Calculated properties

* CaFeNiSi2 (I-4m2): HSE mean density of states in a window of roughly ±0.4 eV centred on E_F 0.266 states/eV per atom
* V8Ga4BC3 (R3m, #160), (0001) in-plane biaxial strain of -1.6%: GGA-PBEsol mean density of states in a window of roughly ±0.4 eV centred on E_F 0.492 states/eV per atom, total energy per atom referenced to zero strain 6.999 meV atom⁻¹, direction-averaged in-plane stress σ_ip (positive for tension) -5.931 GPa
* La4CuO7 (C2/m, #12), uniaxial strain ε = +0.8% along [100]: r²SCAN mean density of states in a window of roughly ±0.4 eV centred on E_F 0.063 states/eV per atom, total energy per atom referenced to zero strain 0.334 meV atom⁻¹, uniaxial stress σ (positive in tension) 1.026 GPa
* Sn4Ta4TeSe3 (I4mm), +2% biaxial strain in the (001) plane, other dimensions held: rVV10 mean density of states in a window of roughly ±0.4 eV centred on E_F 0.424 states/eV per atom, direction-averaged in-plane stress σ_ip (positive for tension) 2.881 GPa
* Ba3EuTi4O10 (I4/mmm, #139): HISS mean density of states in a window of roughly ±0.4 eV centred on E_F 0.126 states/eV per atom, spin polarisation of the electronic states near the Fermi level 72.28 %, highest spin moment of any atom 6.917 Bohr magnetons
* Ge3Si2C (P3m1), +2% biaxial strain in the (10-10) plane: OFR2 mean density of states in a window of roughly ±0.4 eV centred on E_F 0.136 states/eV per atom
* Ta3Nb2CrC6 (P3m1, #156): GGA-PBEsol mean density of states in a window of roughly ±0.4 eV centred on E_F 0.400 states/eV per atom, spin polarisation of the electronic states near the Fermi level 15.48 %, highest spin moment of any atom 1.645 Bohr magnetons
* U3O8 (P-31m): PBEsol+U+SOC (remark: doubtful) mean density of states in a window of roughly ±0.4 eV centred on E_F 0.306 states/eV per atom
* Co2Cu2Ni (P-1, #2), P-1 ordered phase, 50% dissimilar pairs: GGA-PBEsol mean density of states in a window of roughly ±0.4 eV centred on E_F 1.085 states/eV per atom, spin polarisation of the electronic states near the Fermi level -61.54 %, highest spin moment of any atom 1.613 Bohr magnetons, total energy with respect to the C2/m-ordered phase 2.378 meV atom⁻¹
* CaGaP2O8 (C2/m, #12), with the lattice vectors of BaGaP2O8: LAK mean density of states in a window of roughly ±0.4 eV centred on E_F 0.657 states/eV per atom
* Hf2Nb2WC5 (R-3m, #166): GGA-PBEsol mean density of states in a window of roughly ±0.4 eV centred on E_F 0.276 states/eV per atom, configurational energy relative to the ordered R3m structure containing 20% unlike pairs -24.78 meV atom⁻¹
* VSn3SSe7 (P3m1): r²SCAN+D3(BJ)+SOC mean density of states in a window of roughly ±0.4 eV centred on E_F 0.258 states/eV per atom, highest spin moment of any atom 1.641 Bohr magnetons, largest magnitude of the atomic orbital moment μ_L 0.043 Bohr magnetons
* MgCdRh8Zn4Sn2 (I4/mmm, #139), with the lattice vectors of MgCdRh8Zn4Ge2: r²SCAN+D3(BJ)-ATM+SOC mean density of states in a window of roughly ±0.4 eV centred on E_F 0.304 states/eV per atom
* Zr8Cu2GaPd (P422, #89): rMS-RPBEl mean density of states in a window of roughly ±0.4 eV centred on E_F 1.229 states/eV per atom
* Nb3Si5C8 (P3m1, #156), P = 9 GPa: optPBE-vdW mean density of states in a window of roughly ±0.4 eV centred on E_F 0.366 states/eV per atom
* Ba3Bi2P4 (C2/c, #15), with the lattice vectors of Ba3In2P4: GGA-PBEsol mean density of states in a window of roughly ±0.4 eV centred on E_F 0.361 states/eV per atom